With LAK, we obtain for interstitial H in a TiN(001)/m-HfO2(010)/TiN(001) stack with an excess of 7.5 O per nm² (10.9 Å from the electrode's outer plane at interface 1, in the monoclinic HfO2, 9.4×10¹³ per cm²) (remark: one site in one model; only one void was searched; not checked against measurements) a formation energy with EF at the electrode Fermi level, relative to H2 molecules of 1.05 eV.